Computed values

| crystal | space group | theory | result |
|---|---|---|---|
| Mo$_2$TmO$_7$F | P2/c | r2SCAN meta-GGA | mean Bader charge (Tm) 2.34 e; mean Bader charge (Mo) 2.82 e; mean Bader charge (O) -1.03 e; mean Bader charge (F) -0.79 e |
| HfRhGe | Pnma | r2SCAN meta-GGA | bulk modulus 188 GPa |